DFT results

- CuBaSF in #129: r2SCAN+rVV10 density ρ 5.60 g/cm³, energy above the convex hull of competing phases -17 meV per atom, cohesive energy 4.90 eV per atom
- AlCo4Mn3 in #139: DFT (r2SCAN) density ρ 7.80 g/cm³, energy above the convex hull of competing phases 44 meV per atom, cohesive energy 4.24 eV per atom, total DOS at the Fermi energy 0.51 per eV per atom
- scheelite WCaO4: DFT (r2SCAN) density ρ 6.13 g/cm³, energy above the convex hull of competing phases -135 meV per atom, cohesive energy 6.44 eV per atom; vs experiment: density = 6.1 g/cm³ (scheelite, specific gravity)
- Zn2AsI in #122: r2SCAN+rVV10 density ρ 5.16 g/cm³, energy above the convex hull of competing phases 3 meV per atom, cohesive energy 2.35 eV per atom
- Sc6Sn2O in P-3m1: DFT (r2SCAN) density ρ 4.84 g/cm³, energy above the convex hull of competing phases 6 meV per atom, cohesive energy 4.89 eV per atom, total DOS at the Fermi energy 0.56 per eV per atom
- Y4CoSe3 in P2/c: DFT (r2SCAN) density ρ 5.59 g/cm³, energy above the convex hull of competing phases 30 meV per atom, cohesive energy 5.15 eV per atom
- NiYSi in #62: DFT (r2SCAN) density ρ 5.73 g/cm³, energy above the convex hull of competing phases 9 meV per atom, cohesive energy 5.31 eV per atom, total DOS at the Fermi energy 0.55 per eV per atom
- InZr2Sc in #139: DFT (r2SCAN) density ρ 6.31 g/cm³, energy above the convex hull of competing phases 30 meV per atom, cohesive energy 4.75 eV per atom, total DOS at the Fermi energy 0.74 per eV per atom
- CuSn2Sb3 in P3m1: DFT (r2SCAN) density ρ 6.59 g/cm³, energy above the convex hull of competing phases 112 meV per atom, cohesive energy 2.91 eV per atom, total DOS at the Fermi energy 0.47 per eV per atom
- InGa3O6 in P-1: DFT (r2SCAN) density ρ 6.13 g/cm³, energy above the convex hull of competing phases 12 meV per atom, cohesive energy 4.81 eV per atom
- BiTe in P-3m1: r2SCAN+rVV10 density ρ 7.96 g/cm³, energy above the convex hull of competing phases 4 meV per atom, cohesive energy 2.73 eV per atom, total DOS at the Fermi energy 0.02 per eV per atom; vs experiment: density = 8.16 g/cm³ (tsumoite, natural mineral, directly measured)
- CaBaGeS4 in #11: r2SCAN+rVV10 density ρ 3.57 g/cm³, energy above the convex hull of competing phases 11 meV per atom, cohesive energy 4.64 eV per atom
- MoHfN in #129: DFT (r2SCAN) density ρ 12.15 g/cm³, energy above the convex hull of competing phases 35 meV per atom, cohesive energy 6.87 eV per atom, total DOS at the Fermi energy 0.35 per eV per atom
- La2ZrO5 in Pnma: DFT (r2SCAN) density ρ 5.65 g/cm³, energy above the convex hull of competing phases 23 meV per atom, cohesive energy 7.21 eV per atom
- Ta3VC4 in Pm-3m: DFT (PBEsol) density ρ 12.68 g/cm³, energy above the convex hull of competing phases 51 meV per atom, total DOS at the Fermi energy 0.42 per eV per atom
- V5C2 in C2/c: DFT (r2SCAN) density ρ 6.25 g/cm³, energy above the convex hull of competing phases 42 meV per atom, cohesive energy 5.96 eV per atom, total DOS at the Fermi energy 0.39 per eV per atom
- Ti2HfN2 in #71: DFT (r2SCAN) density ρ 8.16 g/cm³, energy above the convex hull of competing phases -17 meV per atom, cohesive energy 6.74 eV per atom, total DOS at the Fermi energy 0.40 per eV per atom
- ZnTe: r2SCAN+rVV10 density ρ 5.70 g/cm³, energy above the convex hull of competing phases -363 meV per atom, cohesive energy 2.63 eV per atom; vs experiment: density = 5.68 g/cm³ (sphalerite), cohesive energy = 2.28 eV per atom (printed per chemical bond, four bonds per atom pair)
- In2Al4O9 in P-3c1: DFT (r2SCAN) density ρ 5.42 g/cm³, energy above the convex hull of competing phases 79 meV per atom, cohesive energy 5.73 eV per atom
- Ba3O in #67: DFT (r2SCAN) density ρ 3.20 g/cm³, energy above the convex hull of competing phases 19 meV per atom, cohesive energy 3.61 eV per atom, total DOS at the Fermi energy 0.82 per eV per atom
- TlSe-type InTlSe2: DFT (r2SCAN) density ρ 6.87 g/cm³, energy above the convex hull of competing phases -41 meV per atom, cohesive energy 3.06 eV per atom; vs experiment: density = 7.18 g/cm³ (tetragonal, single crystal, 293 K)
- half-Heusler FeVSb: DFT (r2SCAN) density ρ 7.56 g/cm³, energy above the convex hull of competing phases 66 meV per atom, cohesive energy 4.09 eV per atom, total DOS at the Fermi energy 0.22 per eV per atom
- TiMoP in P-62m: DFT (r2SCAN) density ρ 6.78 g/cm³, energy above the convex hull of competing phases -117 meV per atom, cohesive energy 5.56 eV per atom, total DOS at the Fermi energy 0.34 per eV per atom
- BaZrB2O6 in #167: DFT (r2SCAN) density ρ 4.37 g/cm³, energy above the convex hull of competing phases -24 meV per atom, cohesive energy 6.89 eV per atom